defect stannite ZnGa$_{2}$Se$_{4}$ (space group I$\bar{4}$2m, #121) was studied in r2SCAN, where its volume per atom equals 24.0 Å3/atom.

Within r2SCAN, chalcopyrite MgSiN$_{2}$ is found to have a volume per atom of 10.6 Å3/atom.